Computed values

With DD-r²SCANH with spin-orbit coupling, we obtain for CdSnTeO₆ (P312) a calculated energy gap of 4.5 eV.
With HSE, we obtain for Rb2LiBiF6 (P4/mmm) (remark: without LO-TO splitting) a highest Γ-point phonon frequency of 433 1/cm.